{"formula": "ordered SbTe₀.₅Se₀.₅", "sg": "P3m1", "case": "neutral interstitial O atom (Oᵢ), 36-atom supercell, elemental reference states", "xc": "PBE+D3(BJ)", "remark": "doubtful", "ΔEf [eV]": -0.54}
{"formula": "Al₂Ga₄P₃As₃", "sg": "P1", "case": "neutral Ga-on-Al antisite (Ga_Al) (next to 1 As and 3 P), 36-atom supercell, elemental reference states", "xc": "LDA", "remark": "doubtful: it includes the strain energy of another functional's geometry", "ΔEf [eV]": 0.40}
{"formula": "α-MgCl2", "sg": "R-3m", "case": "neutral O interstitial, under +2% of biaxial strain in the (0001) plane, 36-atom cell, Cl-rich", "xc": "LDA", "remark": "doubtful: it includes the strain energy of another functional's geometry", "ΔEf [eV]": 0.08}
{"formula": "ordered Sn₀.₅Ge₀.₅O", "sg": "P4/nmm", "case": "neutral Sn-on-Ge antisite (Sn_Ge), 32-atom supercell, elemental reference states", "xc": "LDA", "ΔEf [eV]": -0.25}
{"formula": "ordered Ta₀.₅Nb₀.₅N", "sg": "Imm2", "case": "neutral Ta monovacancy (V_Ta), 32-atom supercell, elemental reference states", "xc": "r²SCAN+rVV10", "remark": "doubtful: it includes the strain energy of another functional's geometry", "ΔEf [eV]": 4.05}
{"formula": "Hf₂TiC₃", "sg": "I4/mmm", "case": "neutral C monovacancy (V_C) (next to 2 Hf and 4 Ti), 30-atom supercell, elemental reference states", "xc": "PET-OMAD-S (machine-learned potential)", "ΔEf [eV]": 0.71}
{"formula": "BiSb3Te6", "sg": "Cm", "case": "neutral Bi-on-Sb antisite (site 3 of 3), 30-atom cell, from the pure elements", "xc": "r2SCAN", "remark": "doubtful: it includes the strain energy of another functional's geometry", "ΔEf [eV]": -0.24}
{"formula": "Ta2NbC3", "sg": "P-3m1", "case": "neutral Ta vacancy, 24-atom cell, from the pure elements", "xc": "PET-OMAD-S (machine-learned potential)", "ΔEf [eV]": 4.59}
{"formula": "TiNbCo₄", "sg": "F-43m", "case": "neutral Nb-on-Ti antisite (Nb_Ti), 24-atom supercell, elemental reference states", "xc": "PBE", "ΔEf [eV]": 0.45}
{"formula": "sinoite (disilicon dinitride oxide)", "case": "neutral O monovacancy (V_O), 30-atom supercell, elemental reference states", "xc": "PBE+D3", "remark": "doubtful: it includes the strain energy of another functional's geometry", "ΔEf [eV]": 5.67}
{"formula": "ordered Ge₀.₅Si₂.₅N₄", "sg": "I-4", "case": "neutral N monovacancy (V_N) (next to 1 Ge and 2 Si), 28-atom supercell, elemental reference states", "xc": "SevenNet-0 (machine-learned potential)", "ΔEf [eV]": 3.63}
{"formula": "Si₄C₃Ge", "sg": "P-43m", "case": "neutral Si self-interstitial (Siᵢ), 64-atom supercell, elemental reference states", "xc": "PBE", "ΔEf [eV]": 2.41}
{"formula": "FeNiB", "sg": "Ima2", "case": "neutral B monovacancy (V_B), 24-atom supercell, elemental reference states", "xc": "PBEsol", "ΔEf [eV]": 1.44}
{"formula": "rock-salt magnesium monosulfide", "case": "neutral S monovacancy (V_S), Mg-rich case, periodic cell with 32 atoms", "xc": "PBE+D3(BJ)", "remark": "doubtful: it includes the strain energy of another functional's geometry", "ΔEf [eV]": 1.48}
{"formula": "SrAu₅", "sg": "P6/mmm", "case": "neutral Au monovacancy (V_Au) (8-fold site), Au-rich case, periodic cell with 54 atoms", "xc": "PET-MAD-S 1.6 (machine-learned potential)", "ΔEf [eV]": 0.75}
{"formula": "hafnium indium carbide MAX phase", "sg": "P6₃/mmc", "case": "neutral In monovacancy (V_In), 32-atom supercell, elemental reference states", "xc": "r2SCAN", "ΔEf [eV]": 3.06}
{"formula": "InGaAl₄As₆", "sg": "P2", "case": "neutral As monovacancy (V_As) (next to 2 Al, 1 Ga and 1 In), 24-atom supercell, elemental reference states", "xc": "r2SCAN", "remark": "doubtful", "ΔEf [eV]": 3.62}
{"formula": "double perovskite Ba₂LiOsO₆", "case": "neutral interstitial H atom (Hᵢ), 30-atom supercell, elemental reference states", "xc": "LDA", "ΔEf [eV]": -0.57}
{"formula": "Ga₂S₂Se", "sg": "Cc", "case": "neutral Ga self-interstitial (Gaᵢ), 30-atom supercell, elemental reference states", "xc": "PBE", "remark": "doubtful: it includes the strain energy of another functional's geometry", "ΔEf [eV]": 2.18}
{"formula": "zinc-blende beryllium selenide", "sg": "F-43m", "case": "neutral Se monovacancy (V_Se), Be-rich case, periodic cell with 54 atoms", "xc": "PBEsol", "ΔEf [eV]": 3.19}
{"formula": "MoReS₄", "case": "neutral S monovacancy (V_S) (next to 1 Mo and 2 Re) in a sheet, 36-atom supercell, elemental reference states", "xc": "PET-OMat-S (machine-learned potential)", "ΔEf [eV]": 1.14}
{"formula": "aluminium arsenide", "case": "neutral interstitial Li atom (Liᵢ), As-rich case, periodic cell with 32 atoms", "xc": "PBE+D3(BJ)", "remark": "doubtful: it includes the strain energy of another functional's geometry", "ΔEf [eV]": 0.35}
{"formula": "Sn₂Si₅Ge₇", "sg": "Imm2", "case": "neutral Sn-on-Si antisite (Sn_Si) (site 1 of 3), 28-atom supercell, elemental reference states", "xc": "PBEsol", "ΔEf [eV]": 0.17}
{"formula": "titanium(III) nitride", "sg": "I4/mmm", "case": "neutral Ti monovacancy (V_Ti), biaxially strained by +3% in the (001) plane, supercell of 32 atoms, titanium-rich", "xc": "PBE", "ΔEf [eV]": 3.53}